Calculated properties

We ran rVV10 on CaMnAs (space group P4/nmm) (in the BaMnAs lattice) and found that its ⟨d_NN⟩ is 2.673 Å and its mean distance between the calcium site and the 12 closest atoms is 3.405 Å.
We ran r2SCAN meta-GGA on Zr4CuAg (space group P4/mmm) and found that its density is 7.311 g/cm3, its ⟨d_NN⟩ is 2.938 Å, its unit cell dimension a is 3.243 Å, its unit-cell parameter c is 11.58 Å and its mean distance between the copper site and the 12 closest atoms is 2.983 Å.